Formula & System & Theory & Remark & net Rh atom uptake per ALD cycle at 100 °C [atoms/nm²] & net Rh atom uptake per ALD cycle at 200 °C [atoms/nm²] & net Rh atom uptake per ALD cycle at 300 °C [atoms/nm²] & net Rh atom uptake per ALD cycle at 400 °C [atoms/nm²] \\
\hline
thermal ALD of Rh on Rh(111) from Rh(CH2CHCH2)3, then HI, then H2 & doses: 10 Pa for 2 s then 100 Pa for 10 s then 100 Pa for 10 s, with 5 s purges & a mean-field microkinetic model on rev-vdW-DF2 (worse than guessing on published processes) & this model missed its lab check; the model has no sink for the precursor's carbon, so any that stays limits growth; by-products leave only because the model's crowding weakens their binding; self-limited growth & 0.58 & 1.2 & 1.3 & 1.3 \\